Calculated properties

Task: estimate the PBEsol on HSE06 geometries result for Ga_Al-Zn_Al in α-Al2O3 (R-3c, #167) (charge +1, spin 1, about C1 symmetry) (remark: HSE06, which gave the structure, may spread the hole too far).
Answer: net unpaired spin on all aluminum atoms combined -0.01 electrons, net unpaired spin on all gallium atoms combined 0.00 electrons, net unpaired spin on all oxygen atoms combined 1.82 electrons and net unpaired spin on all zinc atoms combined 0.19 electrons

Q: What does r2SCAN on HSE06 geometries give for vanadium incorporated on the Al sublattice in w-AlN (charge +1, spin 1/2, about Cs symmetry) (remark: sensitive to the k-mesh)?
A: The net unpaired spin on all aluminum atoms combined is 0.04 electrons, the net unpaired spin on all nitrogen atoms combined is 0.01 electrons and the net unpaired spin on all vanadium atoms combined is 0.95 electrons.